DFT results

B19 TiPd [Pmma] was studied in HSE, where its density of states within about 0.2 eV of the Fermi level equals 0.782 states/eV per atom and its mean Fermi velocity equals 3.855 10⁵ m/s.